| crystal | symmetry | method | remark | ΔHf [eV atom⁻¹] | experiment |
|---|---|---|---|---|---|
| Hg2NCl | P6_3/mmc | r²SCAN | - | 0.05 | - |
| Co3AgCu3 | R3m | DFT-LDA | doubtful: it includes the strain energy of another functional's geometry | 0.19 | - |
| Mn6Rh5Pd | Cmmm | MACE-MPA-0 (machine-learned potential) | - | -0.22 | - |
| BaPb2Br3I3 | P-6 | PET-OMat-S+D3(BJ) (machine-learned potential) | - | -1.48 | - |
| Ta5CN4 | P-6m2 | r²SCAN | - | -1.14 | - |
| Ti6V2CN3 | Cm | MACE-MPA-0 (machine-learned potential) | - | -1.04 | - |
| Sr2Mg2ZnCu3Si4 | Cm | PET-OMat-S (machine-learned potential) | - | -0.28 | - |
| Ni3In2 | P6_3/mmc | HSE | doubtful: it includes the strain energy of another functional's geometry | -0.16 | - |
| NaBi2NbO6 | P21/c | HSE | - | -1.80 | - |
| NbW2B6 | R-3m | PET-OMAD-S (machine-learned potential) | - | -0.35 | - |
| Hf5ZrO2 | C2 | r²SCAN | - | -1.51 | - |
| CoTe2 | C2/m | r2SCAN+rVV10 | - | -0.18 | CoTe2 (Pnnm): formation enthalpy = -19.5 kcal/mol (measured at 603-723 K, corrected to 298 K with estimated heat capacity change, emf cell) |
| Sr4Ni3PdSe8 | C2/m | r²SCAN | - | -1.23 | - |
| ScIn2Ga2N5 | Cm | r²SCAN | - | -0.62 | - |
| La12PdAuIn4 | P-62m | MACE-MPA-0 (machine-learned potential) | - | -0.43 | - |
| Ag2GaBS4 | I-4 | HSE | - | -0.49 | - |